At the r2SCAN+rVV10 level, an Os adatom on Ag(111) shows a d_min(adatom–Ag) at the lowest-energy adsorption site of 2.66 Å, an adatom height at the lowest-energy site, relative to the outermost atom of the clean surface of 1.97 Å, a Bader charge at the lowest-energy site of -0.03 e, an absolute value of the Hirshfeld-projected spin moment on the adatom, most stable site of 3.03 μB and a hcp-site energy referenced to the fcc site of 0.024 eV.